Si0.5Ge0.5(100)-p(2×2) (clean, asymmetric-dimer model), F atom (bonded to Ge of the surface) of reacted NF3 (split into FN (on Ge and Si), F (on Si) and F (on Ge)), coverage 0.82 per nm² by r2SCAN on r2SCAN+rVV10 geometries (remark: one random arrangement of the alloy; other products may be lower) -> Bader charge of F (ground state) -0.71 e, Bader charge of F (with the core hole, counting its charge) 0.01 e, adsorbate's gain of Bader electrons with the core hole (which overstates the charge transfer) 0.25
Ti2AlN in P63/mmc, No. 194, fluorine interstitial (F_i), most stable site, F next to 3 Al and 2 Ti by r2SCAN -> Bader charge of F -1.06 e, Bader volume of F 10.4 Å³
OH-terminated m-HfO2(001) (7.6 bridging OH nm⁻²), F atom (bonded to 2 Hf of the surface) of reacted NF3 (split into NO (with O from the slab, on O) and 3 × F (on Hf)), coverage 0.95 per nm² by r2SCAN on r2SCAN+rVV10 geometries (remark: other products may be lower) -> Bader charge of F (ground state) -0.77 e, Bader charge of F (with the core hole, counting its charge) -0.02 e, adsorbate's gain of Bader electrons with the core hole (which overstates the charge transfer) 0.23